Computed values

Q: What does hybrid DFT (HSE06) give for a thin (100)-oriented layer of MgBiS2Br (about 13 Å thick (on the ordered crystal's own axes))?
A: The electron affinity is 3.64 eV.

Q: What does DFT (r2SCAN) give for a neutral vacant lanthanum site in B2 LaIn (32-atom cell, In-rich) (remark: doubtful)?
A: The defect formation energy is 0.80 eV.

Q: What does DFT-PBEsol give for the (100) surface of Fe3Al (I4/mmm) (10.0 Å film)?
A: The surface energy is 2.54 J/m2.

Task: estimate the hybrid DFT (HSE06) result for tetragonal Pt8Ni (I4/mmm, No. 139).
Answer: density of states within about 0.2 eV of the Fermi level 0.796 states/eV per atom, spin polarisation near the Fermi level -30.58 % and largest spin moment on one atom 1.256 μB

Task: estimate the PET-OMAD-S (machine-learned potential) result for orthorhombic Ag5Cu(0 1 0) (Amm2, No. 38) (7.0 Å film).
Answer: surface energy 1.24 J/m2

Q: What does SOGGA give for a neutral vacant copper site in orthorhombic KCuHfS3 (Cmcm, No. 63) (36-atom cell, from the pure elements) (remark: doubtful: it includes the strain energy of another functional's geometry)?
A: The defect formation energy is 1.39 eV.

Q: What does OFR2 give for Fe2PtAu (P4/mmm) (remark: doubtful: it includes the strain energy of another functional's geometry)?
A: The energy of formation is -0.03 eV/atom.

Q: What does DFT-PBEsol give for monoclinic Ni2ZnSn4 (C2/m, No. 12)?
A: The density of states within about 0.4 eV of the Fermi level is 0.381 states/eV per atom.

Q: What does TM give for hexagonal YAuSi(10-10) (P-62m, No. 189) (18.0 Å film) (remark: doubtful: it includes the strain energy of another functional's geometry)?
A: The surface energy is 1.83 J/m2.

Q: What does hybrid DFT (HSE06) give for Ta6SbAs8P3 (P1) (close pair) (remark: doubtful: it includes the strain energy of another functional's geometry)?
A: The interaction energy of the pair (negative for attraction) is -0.057 eV.

Task: estimate the r²SCAN+D3(BJ) result for a neutral vacant lithium site (site 2 of 2) in monoclinic Rb2Li2ZrTe4 (C2, No. 5) (36-atom cell) (remark: doubtful: the moment doesn't fit the electron count, so bands are partly filled on this k-mesh).
Answer: net spin moment of the cell 0.500 μB and largest spin moment on one atom 0.062 μB

Q: What does r²SCAN+rVV10 give for a neutral Rh vacancy (next to 7 Al and 1 Ti) in TiRh6Al5 (Cmmm) (36-atom cell, from the pure elements) (remark: doubtful: it includes the strain energy of another functional's geometry)?
A: The defect formation energy is 2.00 eV.

Task: estimate the DFT (r2SCAN) result for bromine on the iodine site in a sheet of AcPtI (25% Br) (remark: doubtful).
Answer: ionization energy 4.91 eV

Task: estimate the r²SCAN+rVV10 result for Te substituting for S (next to 1 Sn and 2 Ti) in a sheet of Hf2Ti2SnS10 (1 in 30).
Answer: substitution energy 1.03 eV

Q: What does SCAN+rVV10 give for orthorhombic NaIO3(1 0 0) (Pnma, No. 62) (6.4 Å film)?
A: The ionization energy is 7.25 eV.

Task: estimate the DFT (r2SCAN) result for platinum on the silver site (site 2 of 4) in trigonal Ag7Cu2 (P-3m1, No. 164) (1 in 28).
Answer: density of states within about 0.4 eV of the Fermi level 0.260 states/eV per atom